First-principles data

Ag8AsSc (space group Cmcm); r2SCAN meta-GGA; volume 18 Å³/atom
HgSe2Sn (space group P3m1); r2SCAN+rVV10; volume 28 Å³/atom